RPBE predicts that an As dangling bond (backed by one As, one Ga and one In) near the interface of Al2O3 on As-terminated In0.5Ga0.5As(001) (1.4 Å into the In0.5Ga0.5As from interface 2, the lower As-terminated (001) face of In0.5Ga0.5As against Al2O3, total charge 0, reaction: As-H → H in one of that atom's back bonds) (remark: one path at one site in one model; the bonds that change differ from those named; not checked against measurements) has an energy of the transition state relative to the neutral passivated site alone of 0.71 eV and an energy of the final state relative to the neutral passivated site alone of -0.51 eV.